Simulation summary

An O atom (bonded to 2 Ga and 1 Zn; 3.14 Å from the defect) at an O vacancy (charge 0; the missing O was bonded to 2 Ga and 1 Zn; nearest metals Ga at 1.4 Å, Zn at 1.9 Å, Ga at 2.0 Å, Ga at 3.3 Å and Ga at 3.4 Å) in a-Ga-Zn-O (cation ratio Ga:Zn = 1:1) was studied in r2SCAN meta-GGA (remark: such values missed their lab check; a learned potential made the glass), where its quadrupole coupling C_Q of ¹⁷O equals 4.96 MHz and its field-gradient asymmetry η equals 0.39.
Within rev-vdW-DF2//r2SCAN+rVV10, the reaction Si-H* + Si3H8 → Si-SiH2(SiH3)* + SiH4 (ligand exchange on a hydrogen-ended surface) on Si(100)-(2×1), with one H on each dimer atom (1.18 nm² cell) (remark: not checked against measurements) is found to have an adsorption energy before reaction (negative if bound) of -0.51 eV, a reaction energy (from the separated reactants to the separated products) of -0.44 eV, a reaction energy (from the separated reactants to the adsorbed products, before desorption) of -0.62 eV and a desorption energy of the gaseous product of 0.18 eV.